Computed values

r2SCAN run on V3Fe (Pm-3n) finished: intraband plasma frequency = 2.60 eV, vF,rms = 1.84 ×10⁵ m/s, ρλ = 14.5 ×10⁻¹⁶ Ω m²
r2SCAN run on orthorhombic AuAs3 (Pmm2) finished: intraband plasma frequency = 7.40 eV, vF,rms = 11.4 ×10⁵ m/s, ρλ = 10.7 ×10⁻¹⁶ Ω m², lowest Drude plasma frequency = 6.36 eV, ωp,max = 8.51 eV, electrical resistivity times electron mean free path (ρ·λ) for transport along the best axis = 8.42 ×10⁻¹⁶ Ω m²
r2SCAN run on tetragonal Y7Sn3C2 (I4/mmm) finished: intraband plasma frequency = 1.76 eV, vF,rms = 2.87 ×10⁵ m/s, ρλ = 47.1 ×10⁻¹⁶ Ω m², lowest Drude plasma frequency = 1.45 eV, ωp,max = 1.90 eV, electrical resistivity times electron mean free path (ρ·λ) for transport along the best axis = 41.5 ×10⁻¹⁶ Ω m²
r2SCAN run on ErRhIn (P-62m) finished: intraband plasma frequency = 3.38 eV, vF,rms = 4.01 ×10⁵ m/s, ρλ = 18.7 ×10⁻¹⁶ Ω m², lowest Drude plasma frequency = 2.89 eV, ωp,max = 4.19 eV, electrical resistivity times electron mean free path (ρ·λ) for transport along the best axis = 12.3 ×10⁻¹⁶ Ω m²
r2SCAN run on tetragonal Sr2Pd4In3Sb (P-4m2) finished: intraband plasma frequency = 4.21 eV, vF,rms = 6.51 ×10⁵ m/s, ρλ = 19.0 ×10⁻¹⁶ Ω m², lowest Drude plasma frequency = 2.62 eV, ωp,max = 4.82 eV, electrical resistivity times electron mean free path (ρ·λ) for transport along the best axis = 14.5 ×10⁻¹⁶ Ω m²
r2SCAN+U run on monoclinic CaNiRhO4 (C2/c) finished: intraband plasma frequency = 0.49 eV, vF,rms = 0.93 ×10⁵ m/s, ρλ = 215 ×10⁻¹⁶ Ω m², lowest Drude plasma frequency = 0.37 eV, ωp,max = 0.60 eV, electrical resistivity times electron mean free path (ρ·λ) for transport along the best axis = 173 ×10⁻¹⁶ Ω m²
r2SCAN run on tetragonal Sc4IrZn3 (P4/mmm) finished: intraband plasma frequency = 4.47 eV, vF,rms = 4.65 ×10⁵ m/s, ρλ = 12.2 ×10⁻¹⁶ Ω m², lowest Drude plasma frequency = 4.09 eV, ωp,max = 4.64 eV, electrical resistivity times electron mean free path (ρ·λ) for transport along the best axis = 11.5 ×10⁻¹⁶ Ω m²
r2SCAN run on orthorhombic CaPdIn3 (Pnma) finished: intraband plasma frequency = 3.58 eV, vF,rms = 6.08 ×10⁵ m/s, ρλ = 25.0 ×10⁻¹⁶ Ω m², lowest Drude plasma frequency = 2.48 eV, ωp,max = 4.73 eV, electrical resistivity times electron mean free path (ρ·λ) for transport along the best axis = 15.1 ×10⁻¹⁶ Ω m²